DFT results

Ti2Ni2Si (Immm)
functional: GGA-PBEsol
D(E) averaged from about 0.2 eV below to about 0.2 eV above E_F: 0.987 states/eV per atom
isotropic shear modulus μ (Hill approximation): 60.75 GPa
Young's modulus E in the Hill approximation: 164.0 GPa
direction-averaged Drude plasma frequency: 3.824 eV
(ρλ)_avg over directions: 9.859 10⁻¹⁶ Ω m²
Poisson's ratio (Voigt–Reuss–Hill average): 0.349

MnAg2AuS4 (I-42m), biaxial ε_∥ = -0.5%, (001) plane
functional: r²SCAN
D(E) averaged from about 0.2 eV below to about 0.2 eV above E_F: 0.490 states/eV per atom
spin polarisation in the vicinity of the Fermi level: 52.54 %
highest spin magnetic moment among all atomic sites: 3.056 Bohr magnetons
energy relative to the unstrained structure: 0.091 meV per atom
mean biaxial stress (tension positive): -0.166 GPa